Calculated properties

Within vdW-DF2, TaMo₂Se₃S₃ in Cm (remark: doubtful: it includes the strain energy of another functional's geometry) is found to have an energy of mixing from TaMo2Se6 and TaMo2S6 in the Cm structure of 0.252 meV/atom.